Pt thermal ALD on the Pt(111) surface with Pt(acac)2 as the precursor and N<sub>2</sub>H<sub>4</sub> as the co-reactant, doses: 10 Pa for 2 s then 100 Pa for 10 s, with 5 s purges, acac: acetylacetonate
functional: a mean-field microkinetic model on r²SCAN+rVV10//rev-vdW-DF2 (worse than guessing on published processes)
remark: this model missed its lab check; the model has no sink for the precursor's carbon, so any that stays limits growth; self-limited growth, with solid C favoured
net Pt growth per cycle at 200 °C: 0.28 atoms/nm²